Computed values

| Crystal | Space group | Theory | Result |
|---|---|---|---|
| BaInSi | Imma | r2SCAN meta-GGA | Si–Si nearest-neighbor distance 2.42 angstrom; dNN(In–Si) 2.68 angstrom; dNN(Ba–Si) 3.51 angstrom |
| Sc4GaPSe2 | P2/m | r2SCAN meta-GGA | dNN(Sc–P) 2.64 angstrom; dNN(Sc–Ga) 2.67 angstrom; dNN(Sc–Se) 2.74 angstrom |
| Nb2Ni3Si | R-3m | r2SCAN meta-GGA | dNN(Ni–Si) 2.37 angstrom; dNN(Nb–Ni) 2.78 angstrom |
| CmCl5 | P-1 | r2SCAN+rVV10 | Cl–Cl nearest-neighbor distance 2.01 angstrom; dNN(Cm–Cl) 2.69 angstrom |
| δ-NbNi3 | - | r2SCAN meta-GGA | Ni–Ni nearest-neighbor distance 2.49 angstrom; dNN(Nb–Ni) 2.54 angstrom |
| C11H19Cl2FeN2PS | P-1 | r2SCAN+rVV10 | dNN(N–H) 1.03 angstrom; dNN(H–C) 1.08 angstrom; dNN(N–C) 1.34 angstrom; dNN(N–P) 1.68 angstrom; dNN(P–S) 2.00 angstrom; dNN(N–Fe) 2.10 angstrom |
| β-cerium disulfide | - | r2SCAN meta-GGA | S–S nearest-neighbor distance 2.10 angstrom; dNN(Ce–S) 2.88 angstrom |
| NaNdSiS4 | P2_1/m | r2SCAN meta-GGA | dNN(Si–S) 2.09 angstrom; dNN(Nd–S) 2.82 angstrom; dNN(Na–S) 2.91 angstrom |
| MnV3(PO4)6 | P1 | r2SCAN+U | dNN(P–O) 1.51 angstrom; dNN(V–O) 1.81 angstrom; dNN(Mn–O) 1.87 angstrom |
| CsBaAsS4 | Pnma | r2SCAN+rVV10 | dNN(As–S) 2.16 angstrom; dNN(Ba–S) 3.18 angstrom; dNN(Cs–S) 3.48 angstrom |
| Sr2Zn3GaGe4 | P-4m2 | r2SCAN meta-GGA | dNN(Zn–Ge) 2.49 angstrom; dNN(Ga–Ge) 2.62 angstrom; dNN(Sr–Zn) 3.38 angstrom |
| Rb3MgGe2Br9 | P-3m1 | r2SCAN+rVV10 | dNN(Mg–Br) 2.65 angstrom; dNN(Ge–Br) 2.71 angstrom; dNN(Rb–Br) 3.78 angstrom |
| CoRh2Ge4 | C2/m | r2SCAN meta-GGA | dNN(Co–Ge) 2.34 angstrom; dNN(Rh–Ge) 2.40 angstrom |
| Y5ScAl3 | P-62m | r2SCAN meta-GGA | Sc–Sc nearest-neighbor distance 2.96 angstrom; dNN(Y–Al) 2.99 angstrom; Y–Y nearest-neighbor distance 3.14 angstrom |
| Pb3CdF8 | Pm-3m | r2SCAN meta-GGA | dNN(Cd–F) 2.39 angstrom; dNN(Pb–F) 2.54 angstrom |
| CrMn6B2 | Immm | r2SCAN meta-GGA | B–B nearest-neighbor distance 1.81 angstrom; dNN(Mn–B) 2.18 angstrom; dNN(Cr–B) 2.39 angstrom; dNN(Cr–Mn) 2.45 angstrom |
| Zr5Co4Zn | P4/mmm | r2SCAN meta-GGA | dNN(Zr–Co) 2.78 angstrom; dNN(Zr–Zn) 2.87 angstrom |
| BaMgGaAl2 | Imm2 | r2SCAN meta-GGA | dNN(Ga–Al) 2.65 angstrom; dNN(Mg–Ga) 2.76 angstrom; dNN(Ba–Ga) 3.50 angstrom |
| Y6AlS5 | C2/m | r2SCAN meta-GGA | dNN(Y–S) 2.80 angstrom; dNN(Y–Al) 2.82 angstrom |
| Sr12Ag5In | Immm | r2SCAN meta-GGA | Ag–Ag nearest-neighbor distance 2.86 angstrom; dNN(Sr–Ag) 3.25 angstrom; dNN(Sr–In) 3.65 angstrom |
| LiTl(BF4)2 | R-3 | r2SCAN meta-GGA | dNN(B–F) 1.40 angstrom; dNN(Li–F) 2.03 angstrom; dNN(Tl–F) 2.89 angstrom |
| LiGdPo2 | R-3m | r2SCAN+rVV10 | dNN(Li–Po) 3.10 angstrom; dNN(Gd–Po) 3.18 angstrom |
| TiVCu4In2 | P4/mmm | r2SCAN meta-GGA | dNN(Cu–In) 2.66 angstrom; dNN(Ti–Cu) 2.66 angstrom; dNN(V–Cu) 2.70 angstrom |
| La4S7 | I-42m | r2SCAN meta-GGA | S–S nearest-neighbor distance 2.88 angstrom; dNN(La–S) 2.95 angstrom |